{"formula": "trigonal SrMg2Bi2(10-11) with a tetragonal ZrH2(101) overlayer", "xc": "r2SCAN+rVV10", "closest atomic contact across the interface [Å]": 2.09, "interfacial dipole [eV]": 0.694}
{"formula": "orthorhombic BaPd(010) with a monoclinic Nb2Se(100) overlayer", "xc": "r2SCAN+rVV10", "work of separation W_sep [J m-2]": 1.12, "closest atomic contact across the interface [Å]": 2.65, "work function difference (Nb2Se minus BaPd) [eV]": 1.88}
{"formula": "MoSeS on PdSe2", "xc": "r2SCAN+rVV10 with HSE06 band edges", "remark": "this method failed a lab check: barrier for holes", "valence band lineup (PdSe2 measured from MoSeS) [eV]": 0.290}
{"formula": "Pm-3m NbIr3(111) on P3121 AlPO4(0001)", "xc": "r2SCAN+rVV10", "closest atomic contact across the interface [Å]": 2.12}
{"formula": "Ru on AlGaAs2(001)", "xc": "r²SCAN", "interfacial energy γ [J m-2]": 1.42}
{"formula": "hexagonal SrAg5(0001) with a cubic Pd(111) overlayer, fit 2", "xc": "r2SCAN+rVV10", "work of separation W_sep [J m-2]": 3.10, "closest atomic contact across the interface [Å]": 2.69, "work function difference (Pd minus SrAg5) [eV]": 1.55}
{"formula": "1L-MoS2/1L-Mo0.75W0.25Te2", "xc": "r2SCAN+rVV10 with HSE06 band edges", "remark": "this method failed a lab check: barrier for holes", "valence band lineup (Mo0.75W0.25Te2 measured from MoS2) [eV]": 1.18}
{"formula": "Au/Ge(110)", "xc": "r2SCAN with HSE06 band edges", "Schottky barrier Φn [eV]": 0.599, "Schottky barrier Φp [eV]": 0.0537, "experimental value": "Au on Ge: Schottky barrier for electrons 0.59 eV (300 K), Schottky barrier for holes 0.07 eV (interface Fermi level above valence-band maximum)"}
{"formula": "cubic ZnCr2O4(110) with an orthorhombic Rh2S3(001) overlayer, fit 2", "xc": "r2SCAN+rVV10", "work of separation W_sep [J m-2]": 1.78, "closest atomic contact across the interface [Å]": 2.07, "interfacial dipole [eV]": 0.489}
{"formula": "Nb(110) on LaAlO3(10−10) (rhombohedral perovskite structure)", "xc": "r2SCAN+rVV10 with HSE06 band edges", "Schottky barrier Φn [eV]": 1.30}
{"formula": "tetragonal ZnGa2Se4(100) with an orthorhombic CaNb2O6(100) overlayer", "xc": "r2SCAN+rVV10", "work of separation W_sep [J m-2]": 0.224, "closest atomic contact across the interface [Å]": 3.05, "interfacial dipole [eV]": -0.469}
{"formula": "P-3m1 SrZn2P2(0001) on P-31m CdAs2O6(10-10)", "xc": "r2SCAN+rVV10 with HSE06 band edges", "valence band lineup (SrZn2P2 measured from CdAs2O6) [eV]": 4.08, "conduction band lineup (SrZn2P2 measured from CdAs2O6) [eV]": 1.31}